Calculated properties

| Formula | Symmetry | Method | Result |
|---|---|---|---|
| tetragonal NaAc(CN2)2 | No. 97 | r2SCAN | hole mass (in the ab plane) 1.1 m_e; hole mass (along c) 2.2 m_e |
| orthorhombic Zn3Fe2O7 | No. 36 | r2SCAN+U | hole mass (along a) 2.0 m_e; hole mass (along c) 2.2 m_e; hole mass (along b) 6.8 m_e |